DFT results

Crystal; Symmetry; Case; Theory; Computed minimum vertical band gap [eV]; measured
CaPbTi2O6; P4/mmm; -; HSE03; 2.527; -
InGaAlP3; No. 156; +2.25% biaxial strain in the (11-20) plane, other dimensions held; HSE06@PBE; 1.722; -
Cu4OCl2; No. 139; -; DFT (LDA); 0.985; -
barium sulphide (BaS); No. 194; started as NiAs type; DFT-PBE; 2.345; BaS (NaCl type, Fm-3m): smallest direct gap = 3.94 eV (single crystal, 2 K, direct gap at X point)